Ba<sub>2</sub>Lu<sub>2</sub>O<sub>5</sub> (Ima2), T = 600 K by DFT-r2SCAN -> 50% quantile of the κ<sub>L</sub>-weighted phonon frequency distribution for a 100 nm grain size 42 cm-1, 90% quantile of the κ<sub>L</sub>-weighted phonon frequency distribution for a 100 nm grain size 242 cm-1
Tl<sub>3</sub>VSe<sub>4</sub> (I-43m), CB electrons by r2SCAN + SOC -> S at carrier concentration 1e+18 cm⁻³ and T = 600 K -792 uV/K, S at carrier concentration 1e+19 cm⁻³ and T = 600 K -594 uV/K, S at carrier concentration 1e+20 cm⁻³ and T = 600 K -396 uV/K, S at carrier concentration 1e+21 cm⁻³ and T = 600 K -200 uV/K
L12 Zr<sub>3</sub>In by DFT-r2SCAN -> superconducting energy gap 0.069 meV, λ<sub>L</sub> 63 nm, coherence length 900 nm, phonon-enhanced Sommerfeld coefficient 8.9 mJ/(K² mol of formula units), N(E<sub>F</sub>) for both spins 0.66 per eV per atom, Drude plasma energy 3.8 eV
anti-PbCl2-type caesium sulfide, p-type transport by HSE06 + SOC -> (S²σ/τ)_max at T = 300 K 13 ×10¹⁰ W/(m K² s), (S²σ/τ)_max at T = 600 K 18 ×10¹⁰ W/(m K² s), (S²σ/τ)_max at T = 900 K 18 ×10¹⁰ W/(m K² s)
HgCd<sub>2</sub>Se<sub>3</sub> (Cc) by r2SCAN+rVV10 -> E<sub>hull</sub> 12 meV/atom, E<sub>coh</sub> per atom 2.47 eV per atom, density 6.41 g/cm^3, formation energy per atom including spin-orbit coupling -0.559 eV per atom
strontium hexahydroxozincate (P2<sub>1</sub>/c), CB electrons by r2SCAN + SOC -> (S²σ/τ)_max at T = 300 K 2.7 ×10¹⁰ W/(m K² s), (S²σ/τ)_max at T = 600 K 7.4 ×10¹⁰ W/(m K² s), (S²σ/τ)_max at T = 900 K 13 ×10¹⁰ W/(m K² s)
rhombohedral lanthanum gallate (R-3c), p-type transport by HSE06 + SOC -> S at carrier concentration 1e+18 cm⁻³ and T = 300 K 748 uV/K, S at carrier concentration 1e+19 cm⁻³ and T = 300 K 550 uV/K, S at carrier concentration 1e+20 cm⁻³ and T = 300 K 352 uV/K, S at carrier concentration 1e+21 cm⁻³ and T = 300 K 165 uV/K
SnS<sub>2</sub>O<sub>6</sub>F<sub>2</sub> (P2<sub>1</sub>/c) by r2SCAN+rVV10 (remark: without LO-TO splitting) -> highest Γ-point phonon frequency 1332 cm-1
RbAuO<sub>2</sub> (Cmcm) by DFT-r2SCAN -> vibrational free energy at 50 K 50 meV/atom, vibrational free energy at 100 K 45 meV/atom, vibrational free energy at 200 K 26 meV/atom, vibrational free energy at 298 K -2 meV/atom, vibrational free energy at 600 K -124 meV/atom, vibrational free energy at 1000 K -344 meV/atom
Ba<sub>4</sub>ZrAs<sub>4</sub> (P4<sub>2</sub>/nmc), T = 600 K by r2SCAN+rVV10 -> median phonon MFP for thermal transport 14 nm, median group speed of heat-conducting phonon modes 1.7 km/s, median relaxation time of heat-carrying phonons 6.9 ps
Cr<sub>3</sub>B<sub>2</sub> (P4/mbm) by DFT-r2SCAN -> percentage change in lattice constant a for a volume change of 1% 0.34, linear strain along c (%) per 1% increase in volume 0.31
olivine-type magnesium thioaluminate by DFT-r2SCAN (remark: without LO-TO splitting) -> highest Γ-point phonon frequency 507 cm-1